DFT results

hexagonal Zr₅Ge₃P (space group P6₃/mcm, no. 193)
functional: DFT-r2SCAN
mean imaginary part of the interband dielectric function from 800 to 2500 nm: 28

tetragonal SrZnSn₃ (space group I4mm, no. 107)
functional: DFT-r2SCAN
mean imaginary part of the interband dielectric function from 800 to 2500 nm: 16

LaRh2Sn (space group R-3m)
functional: DFT-r2SCAN
mean imaginary part of the interband dielectric function from 800 to 2500 nm: 28

hexagonal TlCuTe (space group P-6m2, no. 187)
functional: r2SCAN+rVV10
mean imaginary part of the interband dielectric function from 800 to 2500 nm: 0.36

Ca2MgPt2Ge3 (space group Cm)
functional: DFT-r2SCAN
mean imaginary part of the interband dielectric function from 800 to 2500 nm: 29

tetragonal Ti₂TaRh₃ (space group P4/mmm, no. 123)
functional: DFT-r2SCAN
mean imaginary part of the interband dielectric function from 800 to 2500 nm: 38

hexagonal Hf₃Ni₂AuZn₃ (space group P-62m, no. 189)
functional: DFT-r2SCAN
mean imaginary part of the interband dielectric function from 800 to 2500 nm: 28

Ni2InAl (space group P63/mmc)
functional: DFT-r2SCAN
mean imaginary part of the interband dielectric function from 800 to 2500 nm: 14

tetragonal BaScCo₄P₄ (space group P4/mmm, no. 123)
functional: DFT-r2SCAN
mean imaginary part of the interband dielectric function from 800 to 2500 nm: 28

Hf2ZrZn3 (space group P4/mmm)
functional: DFT-r2SCAN
mean imaginary part of the interband dielectric function from 800 to 2500 nm: 31

monoclinic Sc₄Sb₂PSe (space group P2/m, no. 10)
functional: DFT-r2SCAN
mean imaginary part of the interband dielectric function from 800 to 2500 nm: 9.0

orthorhombic Rh₄InAs₃ (space group Imm2, no. 44)
functional: DFT-r2SCAN
mean imaginary part of the interband dielectric function from 800 to 2500 nm: 31

rhombohedral La₆CoRhIr₂ (space group R3, no. 146)
functional: DFT-r2SCAN
mean imaginary part of the interband dielectric function from 800 to 2500 nm: 32

monoclinic Ti₄CN (space group P2₁/c, no. 14)
functional: DFT-r2SCAN
mean imaginary part of the interband dielectric function from 800 to 2500 nm: 22

orthorhombic BaPdAg₂ (space group Cmcm, no. 63)
functional: DFT-r2SCAN
mean imaginary part of the interband dielectric function from 800 to 2500 nm: 26

tetragonal ZrTi₂Fe₃ (space group P4/mmm, no. 123)
functional: DFT-r2SCAN
mean imaginary part of the interband dielectric function from 800 to 2500 nm: 26

cubic Cs₂AgAuCl₆ (space group Fm-3m, no. 225)
functional: r2SCAN+rVV10
mean imaginary part of the interband dielectric function from 800 to 2500 nm: 4.1

tetragonal LaAu₂As₂ (space group I4/mmm, no. 139)
functional: DFT-r2SCAN
mean imaginary part of the interband dielectric function from 800 to 2500 nm: 22

hexagonal TaNiIr (space group P6₃/mmc, no. 194)
functional: DFT-r2SCAN
mean imaginary part of the interband dielectric function from 800 to 2500 nm: 37

Cs4TlPb3F12 (space group Im-3m)
functional: DFT-r2SCAN
mean imaginary part of the interband dielectric function from 800 to 2500 nm: 0.86

rhombohedral Sr₂Au₁₅Sn₂ (space group R-3m, no. 166)
functional: DFT-r2SCAN
mean imaginary part of the interband dielectric function from 800 to 2500 nm: 44

Pt12Sn3Bi (space group P4/mmm)
functional: DFT-r2SCAN
mean imaginary part of the interband dielectric function from 800 to 2500 nm: 20

tetragonal MgZr₂Sn (space group P4/mmm, no. 123)
functional: DFT-r2SCAN
mean imaginary part of the interband dielectric function from 800 to 2500 nm: 22

Sc2HfPd3Ge3 (space group Amm2)
functional: DFT-r2SCAN
mean imaginary part of the interband dielectric function from 800 to 2500 nm: 19